First-principles data

crystal & system & theory & remark & result \\
\hline
diamond (carbon) & Cr substitutional, charge -1, spin 1/2, about D2d symmetry, nucleus: Cr with 12 C at 1.78 to 2.57 Å, part of the defect and with the most spin & DD-PBE0 on HSE06 geometries & transition-metal guests' couplings missed their lab check; the orbital term is left out, and may be large & b(⁵³Cr) (hyperfine convention A∥ = a$_{iso}$ + 2b) -23.0 MHz \\
vitreous TiO$_2$ & one triplet O2 molecule, at one cell's bottleneck, in a ring of 6 Ti and 6 O atoms, centred 1.53 Å from the nearest atom of the undisturbed glass, closest contact O to O 2.27 Å & PBE0-D3(BJ) on r2SCAN+rVV10 geometries & not checked against measurements; a learned potential made the glass; bonds of the glass change; the search can miss sites where the gas takes an electron or reacts; a lower path may be missing & gas permeation barrier, taken as the maximum insertion energy along the easiest path through the glass with respect to the free gas 3.53 eV; overall diffusion barrier along the optimal minimum-energy path (MEP) through the glass, referenced to the lowest-energy site 2.55 eV \\
Pca2_1 ZrO$_2$ (101) slab in vacuum (8 cation layers) & polar axis [001], coverage of 3 H$_2$O per 37 Å² on each face, with 1 H⁺ per 37 Å² shifted from the positive face to the negative face & one-shot HSE06 on r2SCAN+rVV10 orbitals and geometries & not checked against measurements; the bare film is only metastable & reaction energy per cell of the bare film taking up H$_2$O (negative when exothermic) -8.384 eV \\
diffusion of the pair of substitutional C and a vacancy on Si sites along the (110) twin boundary in MnP-type NiSi & - & RPBE & not checked against measurements & diffusion barrier along [001] 1.32 eV; diffusion barrier along [1$\bar{1}$0] 1.32 eV; minimum migration barrier over directions, relative to the bulk value 0.56 eV; migration barrier in the easiest direction minus the bulk's, plus the segregation energy -0.97 eV \\
substitutional Al on the Ta site in amorphous Ta$_{50}$C$_{25}$N$_{25}$ & averaged over sites & r²SCAN & not checked against measurements; a learned potential made the glass; only 1 site gave a value; sites were chosen for an easy hop of the host's atom & E$_{bind}$ to an adjacent Ta vacancy (> 0 for attraction) 0.26 eV \\
α-cristobalite SiO$_2$(101) surface with 4.9 single silanol groups per nm² & band of the bend of OH bonded to Si (mixed with the Si-O stretch of OH bonded to Si; motion of the slab's own bonds; the higher in wavenumber of 2 such; one mode per cell) at the reacting site after the step O-HfCl3* + H2O2 → O-HfCl2(OOH)* + HCl (earlier: HfCl4 binds at O-H and loses Cl as HCl), 1.6 nm² per periodic cell & HSE06-D3(BJ) & such values missed their lab check in r2SCAN+rVV10; the product may have lower forms & harmonic frequency 982 cm^-1 \\
breakup of surface-bound (CH3)2NNH2 into adsorbed N(CH3)2 and NH2 fragments on the (0001) face of ruthenium already carrying 9.8 NH per square nanometer & slab area 1.02 × 10⁻¹⁴ cm² per cell & r2SCAN+rVV10//rev-vdW-DF2 & the same calculation in rev-vdW-DF2 missed its lab check on clean surfaces' barriers; the layer rearranges into a higher form than its reference, and a lower one may exist; any barrier to entering the layer is left out & energy of the activated complex relative to the reactant in the gas phase -0.13 eV \\
amorphous multicomponent oxide with In, Ga and Zn cations in a mole ratio of 3:1:2 & In atom (neighbours O at 2.14, 2.17, 2.18, 2.24 and 2.27 Å; H at 1.93 Å; nearest metal Zn at 3.19 Å; 1.93 Å from the defect) at an O vacancy with one H 2.2 Å away (charge 0; as H on metal; the missing O was bonded to 2 In and 1 Ga; the metals nearest to the vacant site are Ga at 1.7 Å, In at 2.0 Å, In at 2.4 Å, Ga at 3.4 Å and Zn at 3.5 Å) & r²SCAN & not checked against measurements; a learned potential made the glass; this method's Ga and In couplings were 30 to 70% too small in two measured radicals; the isotropic part lacks core polarization; this form is never the stable one in HSE06 & isotropic hyperfine constant A$_{iso}$ of ¹¹⁵In 242 MHz; ¹¹⁵In A-tensor principal value (smallest by absolute value) 225 MHz; principal value of A(¹¹⁵In) with the second-largest magnitude 227 MHz; A$_{max}$(¹¹⁵In) (hyperfine principal value of largest magnitude) 274 MHz \\